Simulation summary

According to SevenNet-0 (machine-learned potential), orthorhombic Zr2Zn3In (Pmm2) has a shear modulus (Hill average) of 23.06 GPa, a Young's modulus (Hill average) of 63.97 GPa, a Poisson's ratio (Hill average) of 0.387, a longitudinal speed of sound in a polycrystal of 4.150 km/s, a transverse speed of sound in a polycrystal of 1.780 km/s and an elastic Debye temperature of 225.3 K.
According to MACE-MPA-0 (machine-learned potential), monoclinic ZnSiPSb (Cc) has a shear modulus (Hill average) of 29.64 GPa, a Young's modulus (Hill average) of 77.63 GPa, a highest zone-centre vibration of the computed cell of 409.7 cm⁻¹, a Poisson's ratio (Hill average) of 0.310, a longitudinal speed of sound in a polycrystal of 4.957 km/s and a transverse speed of sound in a polycrystal of 2.602 km/s.